crystal; theory; lattice constant a [angstrom]; c lattice constant [angstrom]; observed
tetragonal yttrium oxide chloride; DFT (r2SCAN); 3.894; 6.683; a = 3.903, c = 6.597 Å (PbFCl type)